First-principles data

Sr6YSc(BO3)6 (space group R-3), (10-11) surface, ending in half a plane of ScO2 over O, from the bulk band edges; hybrid DFT (HSE06); electron affinity: 1.19 eV